[r2SCANh] LBO (LiB3O5): ΔEf = -2.6 eV/atom; vs experiment: formation enthalpy -1113.7 kcal/mol for Li2B6O10, or -2.683 eV/atom (polycrystal, 298 K, solution calorimetry)
[r2SCAN+rVV10, quasi-harmonic to first order] Ba1 Bi2 Mg2 (P-3m1): mean linear thermal expansion coefficient at 300 K from r2SCAN = 13.5 ppm/K, r2SCAN average linear TEC in the range 300–1000 K = 13.9 ppm/K, r2SCAN Grüneisen parameter γ at 300 K = 1.25, thermal pressure coefficient αK_T at 300 K calculated with r²SCAN = 1.47 MPa/K
[r2SCAN meta-GGA] Ho3S2 (R-3m), (0001) surface: specific surface energy = 1.2 J m⁻²
[r2SCAN meta-GGA] Al4 Ca1 Rh1 Si2 (P4/mmm): mass per unit volume = 3.59 g/cm³, E_compound − E_competing phases = -14 meV/atom, E_coh per atom = 4.48 eV/atom, DOS at EF = 0.16 per eV per atom
[r2SCAN+rVV10] N6 W1 Zr3 (Ia-3): cell volume per atom = 12 A^3/atom
[r2SCAN+rVV10] S1 Te1 Ti1 (P3m1): shear modulus = 22 GPa, Young modulus = 53 GPa
[r2SCAN+rVV10] YBi3S6 (P21/m): cell volume per atom = 25 A^3/atom
[a thermal average over PBEsol's bands (fitted to HSE06's)] corundum-type In2O3 (R-3c): m*_cond (electrons, HSE06 bands) = 0.214 m0, hole conductivity effective mass (HSE06 bands) = 3.570 m0
[r2SCAN+rVV10] Ag1 Cu1 Ga2 Se2 Te2 (C2): magnetization M = 0.0 μB per atom
[r2SCAN meta-GGA] O4 Pd1 Tb2 (Cmce): cell volume per atom = 13 A^3/atom
[Boltzmann equation in the hybrid HSE06] CaNb2O6 (Pbcn): relative weight of the Wigner coherence term in κ_lat at 600 K (BTE with the HSE06 hybrid functional) = 35.78 %, anisotropy factor κ_lat(max)/κ_lat(min) at T = 600 K from the BTE with the HSE06 hybrid functional = 1.82, HSE06-BTE phonon thermal conductivity at 600 K, minimised over all directions = 1.77 W/m-K, mean frequency-normalised phonon linewidth at 600 K from HSE06 Boltzmann transport = 4.80 %, κl,avg (HSE06, T = 600 K) = 2.29 W/m-K
[r2SCAN meta-GGA] Ga1 N2 Y1 (Pna21): mass per unit volume = 5.41 g/cm³, E_compound − E_competing phases = 181 meV/atom, E_coh per atom = 5.26 eV/atom
[r2SCAN meta-GGA] BaV2O6 (Pbcn): mass per unit volume = 4.62 g/cm³, E_compound − E_competing phases = 51 meV/atom, E_coh per atom = 5.95 eV/atom
[r2SCAN meta-GGA] O6 Pt3 Sr1 (Cmmm): magnetization M = 0.0 μB per atom
[r2SCAN with independent particles and HSE06's gap, at 1550 nm] Ba2 Bi2 O2 Te3 (C2/m), gap: HSE06, wavelength: 1550, thickness: 500: index of refraction at λ = 1550 nm (if hν is below the direct bandgap) = 3.37, optical birefringence at λ = 1550 nm (provided ħω is below the direct bandgap) = 1.384
[optB86b-vdW] Cu1 P1 Tl2 (R3m): cell volume per atom = 24 A^3/atom
[r2SCAN meta-GGA] (10-10) Al3 Au7 Ca2 surface (P-6m2) (remark: perhaps lowered by a distortion): specific surface energy = 0.8 J m⁻²
[r2SCAN+U] Ca2 Fe1 O6 Pd1 (P21/c): cell volume per atom = 11 A^3/atom
[Boltzmann equation in r2SCAN, with Sr's mass set to 10] Al2 O4 Sr1 (P21), temperature: 600, mass of: Sr, mass: 10.0: directionally averaged κL at 600 K from the r2SCAN phonon BTE with one element's mass altered = 2.62 W/m-K, lattice thermal conductivity along the most conductive direction at 600 K (BTE, r2SCAN, atomic mass of one element changed) = 2.87 W/m-K, lattice thermal conductivity along the least conductive direction at 600 K (BTE, r2SCAN, one element's atomic mass modified) = 2.36 W/m-K, lattice thermal conductivity anisotropy κ_max/κ_min at 600 K with one element's mass changed (BTE, r2SCAN) = 1.21, κ_lat (avg., isotopically pure, 600 K, r2SCAN-BTE, mass of one element modified) = 2.62 W/m-K, average phonon linewidth-to-frequency ratio at 600 K from the r2SCAN Boltzmann transport equation with the mass of one element modified = 4.88 %
[r2SCAN, with independent particles] P1 Si2 Sr5 (I4/mcm): k_film(193 nm) = 1.57, film RI at 193 nm = 1.13
[r2SCAN meta-GGA] Ga1 La3 Te2 (C2/m), temperature: 300: 4-phonon to total scattering rate ratio for heat-carrying modes (phonon BTE, r2SCAN, 300 K) = 12.3 %, phonon mean free path at 50% cumulative lattice thermal conductivity at 300 K (BTE, r2SCAN) = 41.3 nm
[r2SCAN meta-GGA] ordered LaTe0.75S0.25 (R-3m), wavelength: 633, thickness: 10: b* value = 6, C* (CIE L*C*h) = 14, integrated solar absorptance A_sol of an optically flat surface = 48 %, luminous transmittance in daylight (10 nm film) = 74 %, hyperbolic window width ΔE = 0.00 eV, polarised reflectance contrast ΔR at 633 nm = 7 points
[a learned potential] CdBe4Te5 (I-4), pair: Be Cd: minimum MLIP antisite pair formation energy (cells relaxed with the MLIP, not with DFT) = 0.29 eV, E(lowest other ordering) − E(crystal) from an ML potential (ML-relaxed cells without DFT relaxation, smallest cells only unless clearly negative in another) = 7 meV/atom
[r2SCANh] Na2 O7 Si2 Zn2 (Ama2): theoretical min. direct gap = 5.33 eV, mass per unit volume = 3.60 g/cm³, E_compound − E_competing phases = -4 meV/atom